First-principles data

[LAK on r2SCAN geometries] amorphous InGaZnO4 (cooled at 3 K/ps), O atom (bonded to 2 Ga and 1 Zn at 1.81 to 1.95 Å), defect-free, quenched sample 4 (remark: such values missed their lab check; a learned potential made the glass): ¹⁷O C_Q = 4.62 MHz
[LAK on r2SCAN geometries] a-InZnO (In:Zn = 1:1), O atom (bonded to 4 In at 2.11 to 2.32 Å), defect-free, quenched sample 3 (remark: such values missed their lab check; a learned potential made the glass): ¹⁷O C_Q = -1.79 MHz
[HSE06 hybrid DFT] LaPt (Cmcm) (remark: not checked against measurements): product of bulk resistivity and electron mean free path for current along a, with constant mean free path = 12.0 ×10⁻¹⁶ Ω m², (ρ₀λ)_b, constant mean free path = 16.5 ×10⁻¹⁶ Ω m², ρ₀λ product along c (constant mean free path approximation) = 8.81 ×10⁻¹⁶ Ω m², (ρ₀λ)_avg, average over transport directions, constant mean free path = 11.6 ×10⁻¹⁶ Ω m²
[transition-state theory on optB88-vdW//r2SCAN+rVV10] amorphous SiO₂ with 4.1 OH/nm², bis(cyclopentadienyl)ruthenium adsorbed on a full inhibitor layer of (dimethylamino)trimethylsilane (bound by SiMe3(NMe2) + H* → SiC3H9* + C2H7N; 2.8 per nm²), less one molecule per cell,, 1.45 nm² cell (remark: not checked against measurements; one patch of a glass that a learned potential made; the slab has a lower form; with estimated vibrations): Arrhenius Ea for molecular desorption at 250 °C = 0.79 eV, lg(k_des/s⁻¹), molecular desorption, T = 150 °C = 6.9, lg(k_des/s⁻¹), molecular desorption, T = 250 °C = 8.7, lg(k_des/s⁻¹), molecular desorption, T = 350 °C = 9.9
[HISS] monoclinic hafnia (P2₁/c), substitutional Na on the Hf site, net spin 3 μB at charge +2 and 2 μB at charge +1 (remark: the spin is unsure; the same atoms are lower as another defect; the host also self-traps holes; such values missed their lab check): vertical optical transition energy for hole ionization at q = +2 = 2.37 eV
[r2SCAN-D4//ωB97X-D3(BJ)] the gas-phase dissociative electron attachment e⁻ + MoCl2(PMe3) → MoCl(PMe3) + Cl⁻ (remark: not checked against measurements): thermodynamic energy threshold E_thr at 0 K = 0.49 eV
[HISS] normal Ga-O bond near the interface of a-HfO₂ on a-InGaZnO₄, 1.4 Å into the amorphous InGaZnO4 from interface 1, total charge 0, reaction: among the atoms of Ga-O + HF, a step that breaks Ga-O, In-O, In-O, In-O, In-F, In-O, In-O, Zn-O, Zn-O, O-Hf, O-Hf and Hf-O and forms Ga-F, Ga-O, Ga-O, Ga-O, In-O, In-O, In-O, In-O, Zn-O, O-Hf, Hf-O, Hf-O and Hf-H (remark: one path at one site in one model; may include a change elsewhere in the stack; not checked against measurements): total-energy change from initial to final state = 1.24 eV
[transition-state theory on HSE06-D3(BJ)//r2SCAN+rVV10] amorphous Si₃N₄ surface with 4.3 NH₂ nm⁻² and 4.3 NH nm⁻², PCl3 adsorbed, 1.16 nm² cell (remark: not checked against measurements; one patch of a glass that a learned potential made; the adsorbed molecule has a nearly broken bond; the slab has a lower form): Arrhenius Ea for molecular desorption at 250 °C = 0.95 eV, lg(k_des/s⁻¹), molecular desorption, T = 150 °C = 5.5, lg(k_des/s⁻¹), molecular desorption, T = 250 °C = 7.7, lg(k_des/s⁻¹), molecular desorption, T = 350 °C = 9.1, lg(k_des/s⁻¹), molecular desorption, T = 450 °C = 10.2
[ωB97M-V/SMD//B3LYP-D4 with no outer waters] Ce(HO₂)₂(H₂O)₅⁺ (aq), distorted tricapped trigonal prismatic, doublet, ligand bound by 2 O and 2 OH, protonated at coordinated O ×2; ligand, in any protonation state: peroxide: lowest Wiberg bond order from Ce to the ligand's O = 0.57, highest Wiberg bond order from Ce to the ligand's O = 0.59, Wiberg bond order from Ce to the ligand's OH = 0.24, WBI_min(Ce–OH2) = 0.23, largest Wiberg index between cerium and any aqua ligand = 0.27
[optB88-vdW//r2SCAN+rVV10] W(110) (clean surface), reaction MoO2Cl2 → MoOCl2* + O* at a full inhibitor layer of butanal (bound by butanal → C4H7O* + ½ H2; 4.0 per nm²), 1.48 nm² cell (remark: not checked against measurements; the inhibitors move aside, over an unknown barrier): transition-state energy relative to the separated reactants = -1.54 eV, TS energy on the inhibited surface relative to that on the uninhibited surface, each at its best site = 2.75 eV, final-state energy with products adsorbed, relative to reactants at infinite separation = -1.94 eV
[r2SCAN on HSE06 geometries] α-aluminum oxide (R3̄c), Fe at an interstitial site, charge 0, spin 1, about S6 symmetry, nucleus: Al with 6 O at 1.87 to 2.05 Å and 1 Fe at 2.13 Å, 2.13 Å from the atom with the most spin, mean of 2 alike: ²⁷Al quadrupolar coupling constant = -10.9 MHz, integrated spin magnetization in the atom's Voronoi volume = -0.026 electrons
[transition-state theory on r2SCAN-D4//PBE0-D3(BJ)] gas-phase reaction WBr4 + SiH4 → WHBr3 + SiH3Br (remark: not checked against measurements; oxidative addition wasn't searched): log10 of the pseudo-first-order rate constant in s⁻¹ at 100 Pa of co-reactant and 200 °C = -4.7, log10 of the pseudo-first-order rate constant in s⁻¹ at 100 Pa of co-reactant and 300 °C = -3.2, log10 of the pseudo-first-order rate constant in s⁻¹ at 100 Pa of co-reactant and 400 °C = -2.2
[r2SCAN+rVV10 on rev-vdW-DF2 geometries] adsorbate-free Ru(0001) surface, ordered monolayer of the thiol C12H26S (R-SH → RS* + ½ H2, R = dodecyl), 5.29 molecules per nm², 1 per cell (remark: this kind of calculation missed its lab check; such changes were mostly too negative): change in work function after coating (Δφ) = -2.46 eV
[HISS] nitrogen incorporated in place of oxygen in an amorphous oxide of In, Ga and Zn in the atomic ratio 1:2:1, at an O site originally bonded to Zn at 1.93 Å, Zn at 1.94 Å, Zn at 2.01 Å, Ga at 2.02 Å (remark: a learned potential made the glass; not checked against measurements, and a related check on crystals missed; one site in one model): reaction energy for filling the oxygen vacancy with ½N₂ (charge state 0 → -1, Fermi level at the CBM, negative if favorable) = -0.14 eV, reaction energy for filling the oxygen vacancy with ½N₂ (charge state +2 → -1, Fermi level at the CBM, negative if favorable) = -0.42 eV
[r2SCAN+rVV10] a parallel bilayer of WS2 on MoS2 in AbA BcB stacking, sites lettered from the bottom, anions in capitals, strained to a common lattice, doped by two symmetric gates, carriers at 300 K, atoms held fixed (remark: not checked against measurements): fraction of the 2DEG in layer 1 from the bottom at sheet density ns = 0.3×10¹³ cm⁻² = 1, fraction of the 2DEG in layer 2 from the bottom at sheet density ns = 0.3×10¹³ cm⁻² = 0.00, fraction of the 2DEG in layer 1 from the bottom at sheet density ns = 1×10¹³ cm⁻² = 1, fraction of the 2DEG in layer 2 from the bottom at sheet density ns = 1×10¹³ cm⁻² = 0.00, fraction of the 2DEG in layer 1 from the bottom at sheet density ns = 3×10¹³ cm⁻² = 0.97, fraction of the 2DEG in layer 2 from the bottom at sheet density ns = 3×10¹³ cm⁻² = 0.03
[LC-ωPBE-D3(BJ)/SMD//B3LYP-D4 with no outer waters] aqueous conversion of [Hf(C2O4)(OH)2(H2O)3] (pentagonal bipyramidal, singlet, ligand bound by 2 carboxyl O) to [Hf(C2O4)(OH)2(H2O)2] (octahedral, singlet, ligand bound by 2 carboxyl O), balanced by liquid water; ligand, in any protonation state: oxalate (remark: not checked against measurements): ΔG° at 25 °C = -6.0 kJ mol⁻¹
[ωB97X-D3(BJ)] the gas-phase abstraction Ni(tmeda)Cl2 + CH3 → Ni(CH3N(CH2)CH2CH2N(CH3)CH3)Cl2 + CH4, tmeda: tetramethylethylenediamine (remark: spin-contaminated): first product's Hirshfeld charge on nickel = 0.20 e
[r2SCAN with HSE06 band edges] ordered Ga₀.₁₂₅Al₀.₈₇₅N (Cm), substitutional Mo on the Al site, an ordered alloy, on the 4b site with 4 N neighbours at a mean 1.89 Å, in the growth that favours it most, with chemical potentials relative to the elements of -0.16 eV for Mo and -2.23 eV for Al (remark: an unsure finite-size correction; not checked against measurements): formation energy (charge +3, Fermi level at VBM) = -3.13 eV, formation energy (charge -3, Fermi level at VBM) = 19.32 eV
[binary-encounter-Bethe (BEB) theory on Hartree-Fock orbitals with an ωB97M-V threshold] gaseous HfCp(NMe2)3, name: (cyclopentadienyl)tris(dimethylamido)hafnium (remark: not checked against measurements; Hartree-Fock's electronic state may differ from DFT's): total electron-impact ionization cross section at 8 eV = 0.201 Å², total electron-impact ionization cross section at 10 eV = 1.15 Å², total electron-impact ionization cross section at 12 eV = 2.83 Å², total electron-impact ionization cross section at 15 eV = 6.06 Å², total electron-impact ionization cross section at 20 eV = 13.9 Å², total electron-impact ionization cross section at 30 eV = 25.8 Å²
[RPBE] Pd at the Cu Σ11 (113) symmetric tilt GB with [11̄0] tilt axis (fcc), one solute atom per 0.85 nm² (remark: the same calculation in r2SCAN missed its lab check): ΔE_seg for the most stable segregation site, bulk Cu substitutional reference (negative = attractive) = -0.10 eV
[r2SCAN meta-GGA] amorphous In-Zn oxide (In:Zn = 1:2), O atom (neighbours Zn at 2.04 Å (which has 5 O), In at 2.10 Å (5 O), In at 2.15 Å (6 O); 3.18 Å from the defect) at an O vacancy (charge +1; the missing O was bonded to 2 In and 1 Zn; nearest metals Zn at 1.7 Å, In at 2.1 Å, In at 2.1 Å, Zn at 2.9 Å and Zn at 3.2 Å) (remark: a learned potential made the glass; this form is never the stable one in HSE06): local s spin magnetization inside the PAW sphere = 0.003 electrons, spin-up minus spin-down p occupancy of the atom's PAW sphere = 0.069 electrons
[r2SCAN+rVV10//rev-vdW-DF2] *CH₃OH + *O → *CH₃O + *OH on Mo(111) (remark: not checked against measurements): energy change of the surface reaction, each species adsorbed on its own = -0.61 eV
[LAK on r2SCAN geometries] amorphous In-Ga-Zn oxide (In:Ga:Zn = 4:2:3), O atom (bonded to 1 In, 1 Ga and 1 Zn; 3.01 Å from the defect) at interstitial H (charge +1; as a hydroxyl; nearest metals Zn at 2.5 Å, Zn at 2.5 Å, In at 2.5 Å, Ga at 2.8 Å and Ga at 2.8 Å) (remark: such values missed their lab check; a learned potential made the glass): ¹⁷O C_Q = 2.91 MHz
[scalar-relativistic r2SCAN] an isolated pair of neutral He and Rb atoms, lowest electronic state found, classical scattering by the repulsive part of the potential, by centre-of-mass energy (remark: not checked against measurements): transport cross section at 100 eV = 1.69 Å², transport cross section at 300 eV = 0.792 Å², transport cross section at 1000 eV = 0.288 Å², transport cross section at 3000 eV = 0.0998 Å²
[PBE0-D3(BJ)//ωB97X-D3(BJ)] gas-phase ion-pair formation e⁻ + GaH2(OSiMe3) → GaH2⁺ + OSiMe3⁻ + e⁻ (remark: not checked against measurements): thermodynamic energy threshold E_thr at 0 K = 8.88 eV
[r2SCAN+rVV10//rev-vdW-DF2] HCN adsorbed on C-precovered Ir(111) with 3.9 C atoms per nm², 1.03 nm² cell (remark: the same calculation in rev-vdW-DF2 missed its lab check on clean surfaces; the search may have missed a lower arrangement of the layer): Ead (negative = bound) = -1.19 eV, adsorption energy relative to that on the clean surface (positive = destabilized) = 0.48 eV
[r2SCAN+rVV10] polar o-ZrO₂ with 3.12% of the cations replaced by Sr and 1.56% of the O sites left vacant as compensation, clamped to the polar phase's (111) plane at +2% biaxial strain, in its own lowest orientation, one quasi-random Zr31SrO63 cell: mean net Bader charge of Sr = 1.59 e, mean net Bader charge of Zr = 2.69 e, mean net Bader charge of O = -1.35 e
[ωB97M-V//ωB97X-D3(BJ)] the gas-phase dissociation InMe3(py)⁻ → InMe2(py) + CH3⁻, py: pyridine (remark: not checked against measurements): E_diss at 0 K = 3.34 eV
[r2SCAN+rVV10] Si(100)-(2×1), with one OH and one H on each dimer, and every OH on the same side of the row, reaction O-H* + ZrCl4 → O-ZrCl3* + HCl (first ligand exchange), 1.18 nm² cell: d(Zr–O) of the new bond in the product = 1.93 angstrom
[r2SCAN meta-GGA] MgO (Fm-3m), Pb on Mg's site, in its lowest form at each charge (remark: the supercell may bias an open shell's anisotropy; not checked against measurements): isotropic elastic dipole in charge state +1 with the Fermi level at the VBM (positive for lattice expansion) = 16.8 eV
[r2SCAN meta-GGA] SiC (silicon carbide) (P6₃mc), Ga on Si's site at the Si core of the basal 30° Shockley partial, 4H polytype, Burgers vector 1/3⟨1-100⟩, line along ⟨11-20⟩, glide plane (0001), core structure: glide set, with its core atoms paired along the line, one defect per 12.3 Å of line (remark: this method missed its lab check in Si): defect–dislocation binding energy for q = -1, positive for attraction = 0.31 eV, defect–dislocation binding energy for q = 0, positive for attraction = 1.23 eV
[ωB97X-D3(BJ)] gaseous Si(OMe)3(StBu)⁺, doublet, cation of: (tert-butanethiolato)trimethoxysilane: Hirshfeld charge on Si = 0.55 e, Hirshfeld charge on each methoxy ligand = -0.04 e, Hirshfeld charge on the tert-butanethiolato ligand = 0.57 e, spin population (Hirshfeld) of the silicon atom = 0.03, Hirshfeld spin population on each methoxy ligand = 0.02, Hirshfeld spin population on the tert-butanethiolato ligand = 0.93